Computed values

Task: estimate the r2SCAN+U result for Sr3MnO5 (I4/mcm).
Answer: VB1–VB2 splitting in the spin channel of the VBM 0.05 eV

Q: What does r2SCAN+rVV10 give for Rb2UPu2S6 (C2/m)?
A: The VB1–VB2 splitting in the spin channel of the VBM is 0.00 eV.

Task: estimate the r²SCAN result for Li2ReF6 (P42/mnm).
Answer: VB1–VB2 splitting in the spin channel of the VBM 0.08 eV

Q: What does r2SCAN+U give for Al4Cr2O9 (P-3c1)?
A: The VB1–VB2 splitting in the spin channel of the VBM is 0.00 eV.

Task: estimate the r²SCAN result for Ba2CuSi2O7 (C2/c).
Answer: VB1–VB2 splitting in the spin channel of the VBM 0.00 eV

Q: What does r2SCAN+rVV10 give for La2USe5 (Pnma)?
A: The VB1–VB2 splitting in the spin channel of the VBM is 0.17 eV.

Task: estimate the r2SCAN+U result for Ba2CoF6 (P-1).
Answer: VB1–VB2 splitting in the spin channel of the VBM 0.09 eV and energy separation between the spin-up and spin-down valence-band maxima 0.00 eV

Q: What does r²SCAN give for BeCr2Se4 (Fd-3m)?
A: The VB1–VB2 splitting in the spin channel of the VBM is 0.00 eV.

Task: estimate the r2SCAN+U result for AcNiOsO6 (P312).
Answer: VB1–VB2 splitting in the spin channel of the VBM 0.73 eV

Task: estimate the r2SCAN+U result for SrNiCo2F8 (P2/m).
Answer: VB1–VB2 splitting in the spin channel of the VBM 0.00 eV

Q: What does r2SCAN+rVV10 give for TlMgPuBr6 (P-31c)?
A: The VB1–VB2 splitting in the spin channel of the VBM is 0.00 eV and the energy separation between the spin-up and spin-down valence-band maxima is 0.96 eV.

Q: What does r2SCAN+rVV10 give for K2NiVS4 (Fddd)?
A: The VB1–VB2 splitting in the spin channel of the VBM is 0.14 eV.

Q: What does r2SCAN+U give for BaFe(PO4)(OH) (P212121)?
A: The VB1–VB2 splitting in the spin channel of the VBM is 0.00 eV.

Q: What does r²SCAN give for Cu3WO6 (Pa-3)?
A: The VB1–VB2 splitting in the spin channel of the VBM is 0.00 eV.

Q: What does r²SCAN give for Sr2GaCmO5 (Fmmm)?
A: The VB1–VB2 splitting in the spin channel of the VBM is 0.10 eV.

Task: estimate the r²SCAN result for Ba2NpO3N (Immm).
Answer: VB1–VB2 splitting in the spin channel of the VBM 0.62 eV